Compound, Symmetry, System, Method, Unrelaxed formation energy [eV], Change of net moment [μB]
YFe2B2, I4/mmm, "neutral B vacancy, B-rich", r²SCAN, 1.95, 2.3